## bilayer of SnSSe (Se-Sn-S from the bottom) on SnSSe (S-Sn-Se from the bottom) sliding from AbC AbC to AbC BcA stacking, stacking written from the bottom layer up, anion sites capitalized
LDA results
remark: not checked against measurements; the LDA lacks long-range dispersion
AbC AbC-stacked interlayer binding energy: 12.55 meV/Å²